Calculated properties

1. RuMnBaP2 in I-4m2, tetragonal: SevenNet-l3i5 (machine-learned potential) bulk modulus 77 GPa
2. Mg6PtAg2 in P-3m1: SevenNet-l3i5 (machine-learned potential) bulk modulus 56 GPa
3. La2Ni2Ga in C2/c: PET-OMat-S (machine-learned potential) bulk modulus 69 GPa
4. Mo13Nb2Ta in P4/mmm, tetragonal: r²SCAN bulk modulus 257 GPa
5. In5Al3Pt6Si in R3, rhombohedral: r²SCAN bulk modulus 135 GPa
6. Cu2GaAsSe4 in I-42m: PET-OMat-S (machine-learned potential) (remark: doubtful: the cell is unstable against strain in DFT) bulk modulus 58 GPa
7. ZnCd4SeTe4 in I-4m2, tetragonal: GGA-PBEsol bulk modulus 45 GPa
8. TaTi2Si4Ge2 in C2, monoclinic: PET-OMAD-S (machine-learned potential) bulk modulus 145 GPa
9. Ta2SrBa3O9 in P-3m1, trigonal: GGA-PBEsol bulk modulus 100 GPa
10. AlMg4Ca5 in P4/mmm, tetragonal: GGA-PBEsol bulk modulus 29 GPa
11. Cd3Mg2S4Se in Imm2, orthorhombic: GGA-PBEsol bulk modulus 58 GPa
12. Zn2Ni3Ba in P6/mmm, hexagonal: PET-OMat-S (machine-learned potential) bulk modulus 85 GPa
13. CoFe2Nb3Ti6 in Cmmm, orthorhombic: r²SCAN (remark: doubtful) bulk modulus 146 GPa
14. InAl2YN4 in C2/m, monoclinic: GGA-PBEsol bulk modulus 203 GPa
15. VCrIrSi in F-43m: PET-OMat-S (machine-learned potential) bulk modulus 249 GPa
16. LiScPdSn in F-43m: GGA-PBEsol bulk modulus 102 GPa